otherwise clean AlAs(110), reaction C2H5* → C2H5(g) (desorption of a radical) at a surface Al atom, a neighbouring As bears nothing, 1.36 nm² cell | HSE06-D3(BJ)//r2SCAN+rVV10 (remark: not checked against measurements) | desorption energy 1.38 eV